{"formula": "Co6Pd2FeNi", "sg": "No. 38", "xc": "BEEF-vdW", "remark": "doubtful: it includes the strain energy of another functional's geometry", "mixing enthalpy with respect to Cmcm Co3PdNi and Cmcm Co3PdFe [meV per atom]": 1.422}